Calculations on NiFe (11-20) (P-6m2) (t<sub>film</sub> = 6.2 Å) with DFT (PBE) (remark: doubtful) yield a spin polarisation near the Fermi level of -67.69 %.

Calculations on NiAg (1 1 0) (Pm-3m) (t<sub>film</sub> = 4.2 Å) with DFT (PBE) (remark: doubtful) yield a spin polarisation near the Fermi level of -79.47 %.

With DFT (PBEsol), we obtain for FeBiI (Pmn2<sub>1</sub>) a spin polarisation near the Fermi level of -48.82 % and a largest spin moment on one atom of 1.849 μB.

With DFT (PBE), we obtain for Zn substituting for Ni (next to 4 Co, 4 Mn and 4 Ni) in Mn2Co3Ni3 (P-4m2) (16.7% Zn) (remark: doubtful) a spin polarisation near the Fermi level of -11.45 % and a net spin moment of the cell of 22.7 μB.

Calculations on L10 iron platinum (1 1 0) (t<sub>film</sub> = 5.7 Å) with DFT (PBE) (remark: doubtful) yield a spin polarisation near the Fermi level of -52.94 %.

With DFT (PBE), we obtain for a (100)-oriented film of Al<sub>2</sub>Cu (~13 Å thick, outermost Cu replaced by Ru) a spin polarisation near the Fermi level of -16.01 % and a largest spin moment on one atom of 0.395 μB.

With PBE+U, we obtain for rutile vanadium(IV) oxide (1 0 0) (P4<sub>2</sub>/mnm) (t<sub>film</sub> = 4.6 Å) a spin polarisation near the Fermi level of 100 % and a largest spin moment on one atom of 1.128 μB.

With DFT (PBEsol), we obtain for rutile chromium(IV) oxide (P4<sub>2</sub>/mnm) (remark: doubtful: the average over energy may be far from the value at the Fermi level itself, and can even change the other way) a spin polarisation near the Fermi level of 96.59 %.

With DFT (PBE), we obtain for Ir<sub>Ru</sub> in RuFeNiAl (F-43m) (1 out of 8) (remark: doubtful: the average over energy may be far from the value at the Fermi level itself, and can even change the other way) a spin polarisation near the Fermi level of -45.71 %.

Calculations on FeNi<sub>2</sub> (1 1 0) (I4/mmm) (t<sub>film</sub> = 5.3 Å) with DFT (PBE) (remark: doubtful) yield a spin polarisation near the Fermi level of -70.24 %.

Calculations on a neutral Co-on-Al antisite in Co2FeAl (Fm-3m) (32-atom cell) with DFT (PBEsol) (remark: doubtful: the average over energy may be far from the value at the Fermi level itself, and can even change the other way) yield a spin polarisation near the Fermi level of -22.86 %.

Calculations on CoAg (11-20) (P-6m2) (t<sub>film</sub> = 9.3 Å) with r2SCAN meta-GGA (remark: doubtful) yield a spin polarisation near the Fermi level of -56.25 %.

Calculations on L11 NiCu (11-20) (t<sub>film</sub> = 4.9 Å) with DFT (PBEsol) (remark: doubtful) yield a spin polarisation near the Fermi level of -62.24 % and a largest spin moment on one atom of 0.465 μB.

Calculations on the (010) surface of MnFeCo2 (Imm2) (6.0 Å film) with DFT (PBEsol) yield a spin polarisation near the Fermi level of -37.34 % and a largest spin moment on one atom of 3.182 μB.

Calculations on Ti<sub>3</sub>VO<sub>8</sub> (Cmmm) with DFT (PBEsol) (remark: doubtful: the average over energy may be far from the value at the Fermi level itself, and can even change the other way) yield a spin polarisation near the Fermi level of 83.51 %.

Calculations on C1b MnPtSb with DFT (PBEsol) (remark: doubtful: the average over energy may be far from the value at the Fermi level itself, and can even change the other way) yield a spin polarisation near the Fermi level of 74.74 %.

With vdW-DF2, we obtain for neutral V<sub>Ni</sub> in nickel monoxide (Fm-3m) (cell size N<sub>atoms</sub> = 32) a spin polarisation near the Fermi level of 2.16 %.

Calculations on neutral V<sub>Co</sub> in rhombohedral lanthanum cobalt oxide (cell size N<sub>atoms</sub> = 40) with DFT (PBE) (remark: doubtful) yield a spin polarisation near the Fermi level of -65.14 %, a net spin moment of the cell of 11.86 μB and a largest spin moment on one atom of 2.048 μB.

Calculations on the (001) surface of MgMnGe (P4/nmm) (19.3 Å film) with r2SCAN meta-GGA (remark: doubtful) yield a spin polarisation near the Fermi level of -7.63 %.

With DFT (PBEsol), we obtain for TiVFe<sub>2</sub> (1 1 0) (P4/mmm) (t<sub>film</sub> = 4.1 Å) (remark: doubtful) a spin polarisation near the Fermi level of -18.74 % and a largest spin moment on one atom of 0.593 μB.

With optB88-vdW, we obtain for a (110) film of MgTiAgTl (about 10 Å thick, with Pb for the outermost Tl) a spin polarisation near the Fermi level of 0.48 % and a largest spin moment on one atom of 0.551 μB.

Calculations on the (110) surface of MnCoNi2 (F-43m) (7.9 Å film) with DFT (PBEsol) yield a spin polarisation near the Fermi level of -48.86 % and a largest spin moment on one atom of 3.494 μB.

Calculations on a (111)-oriented film of Ni<sub>3</sub>Fe (~8 Å thick, outermost Ni replaced by Co) with r2SCAN meta-GGA (remark: doubtful) yield a spin polarisation near the Fermi level of -64.85 %.

With DFT (PBE), we obtain for neutral V<sub>In</sub> in In<sub>2</sub>MnFeO<sub>6</sub> (P-6m2) (cell size N<sub>atoms</sub> = 30) (remark: doubtful) a spin polarisation near the Fermi level of 4.44 %.